First-principles data

DFT-PBE predicts that SrCaFe4As4 (Cmmm) (remark: doubtful) has an energy of mixing from SrFe2As2 and CaFe2As2 in the I4/mmm structure of 9.869 meV/atom.